Computed values

Compound  Space group  Case  Method  Remark  Result
the reaction Ru(tmm)* → Ru(CH2C(CH)CH2)* + H* on Ru(10-11)  -  tmm: trimethylenemethane  rev-vdW-DF2  this method puts whole depositions too far uphill  ΔE_rxn (species adsorbed separately) -0.27 eV
gas-phase reaction AlH2(Me-amd) → AlH(CH3NC(CH2)NCH3) + H2  -  Me-amd: N,N'-dimethylacetamidinate  RPBE//PBE0-D3(BJ)  the same calculation in ωB97M-V missed its lab check  reaction enthalpy ΔrH at T = 298 K 141.5 kJ/mol
Ga–O bond-breaking reaction of the Ga2O3 model cluster Ga(OH)2(H2O)-OGa(OH)2(H2O) with HO2⁻ (O–O bond retained) in water  -  3 further explicit waters, etchant at 1 mol/L, a path on which the metal first binds the new group  ωB97M-V/SMD//B3LYP-D4  this method missed its lab check; includes the metal's uptake of water; the metal may hold too few waters; forms with a further bridge, which can be much lower, were left out  electronic energy of the third intermediate relative to the separated reactants (with the bond whole and a new group other than water on the metal) -136.9 kJ/mol; ΔE_elec of TS4 (Ga–O cleavage) vs. separated reactants -97.9 kJ/mol; electronic energy of the product complex relative to the isolated reactants -114.6 kJ/mol
single germanium adatom on the clean (100) surface of silicon with a p(2×2) buckled-dimer reconstruction  -  -  transition-state theory on rev-vdW-DF2 with r²SCAN+rVV10's prefactor  the same calculation in r2SCAN+rVV10 missed its lab check on barriers; probably depends on the cell's size  Γ_hop per path in the easiest direction at 25 °C 21000 s⁻¹; Γ_hop per path in the easiest direction at 100 °C 960000 s⁻¹; Γ_hop per path in the easiest direction at 250 °C 7.5e+07 s⁻¹; Γ_hop per path in the easiest direction at 400 °C 8.4e+08 s⁻¹
the reaction CH3OH* → CH3* + OH* on Mo(321)  -  -  optB88-vdW//rev-vdW-DF2  the same calculation in rev-vdW-DF2 missed its lab check  activation energy from the adsorbed reactant 0.72 eV; apparent activation barrier, referenced to the gas-phase reactant -0.32 eV
B1 magnesia  -  Bi substituting for Mg  DD-RSH-CAM  -  nearest-neighbour Bi–O distance, charge state +3 2.05 angstrom; Bi dopant offset from the lattice site at q = +3 0.00 angstrom; nearest-neighbour Bi–O distance, charge state +2 2.16 angstrom; Bi dopant offset from the lattice site at q = +2 0.01 angstrom; nearest-neighbour Bi–O distance, charge state +1 2.25 angstrom; Bi dopant offset from the lattice site at q = +1 0.00 angstrom
bare, unpassivated (001) surface of the C54 polymorph of TiSi2  -  surface Ti atom (bonded to 8 Si, and to I of the adsorbate; 0.1 Å above the adsorbate-free surface's top heavy atom; one of 2 alike) beside reacted SiH2I2 (split into SiH2 (on Si and Ti) and 2 × I (on Ti)), coverage 0.64 per nm²  RPBE ΔSCF on r²SCAN+rVV10 geometries  its lab check passed, but had no case like this; the thin slab distorts; the surface is metastable, as it has a lower form; other products may be lower  XPS chemical shift of Ti 2p3/2 from the substrate component 0.65 eV
SiHCH3(ads) → SiCH3(ads) + H(ads) on Si-terminated NiSi2(111)  -  -  optB88-vdW//rev-vdW-DF2  not checked against measurements  ΔE_rxn (species adsorbed separately) -0.06 eV
substitutional NH on the Se site in freestanding single-layer 1T-PtSe2  -  -  HSE06  a hybrid suits the metal reservoir poorly; a lower bound, as the guest's own compounds aren't counted; not checked against measurements  E_f (q = 0), Pt-rich, μ_N from N2 gas and μ_H from H2 gas 0.82 eV; E_f (q = 0), Se-rich, μ_N from N2 gas and μ_H from H2 gas 1.60 eV
4H-silicon carbide  No. 186  B substituting for Si, on the hexagonal site of Si, net spin 1 μB at charge 0 and 0 μB at charge -1  r²SCAN  from an extrapolated curve; such barriers missed their lab check, and real ones can be far lower  nonradiative electron capture barrier in the Marcus approximation, charge state 0 before capture 1.15 eV; classical hole capture barrier at charge -1 from the configuration coordinate diagram 0.13 eV; Marcus-theory energy barrier to hole capture, initial charge -1 0.16 eV
clean monoclinic ZrO2(-111)  -  ordered monolayer of the alcohol C18H38O (R-OH → RO* + H*, R = octadecyl, H* on a surface anion), 4.51 molecules per nm², 2 per cell  BEEF-vdW on rev-vdW-DF2 geometries  not checked against measurements; protons moved, so the layer isn't quite the equation's product  reaction energy per molecule relative to the uncoated surface and gas-phase molecules (negative = favorable) -1.79 eV
clean tungsten (110) surface  -  ordered monolayer of the alcohol C18H38O (R-OH → RO* + ½ H2, R = octadecyl), 4.72 molecules per nm², 1 per cell  r²SCAN+rVV10 on rev-vdW-DF2 geometries  this kind of calculation missed its lab check; such changes were mostly too negative  overlayer-induced change in work function ΔW -2.49 eV